First-principles data

Calculations on Ag5Al4 in No. 2 (ε_[001] = -1.5%, uniaxial) with v2-sregTM yield a mean density of states in a window of roughly ±0.2 eV centred on E_F of 0.206 states/eV per atom.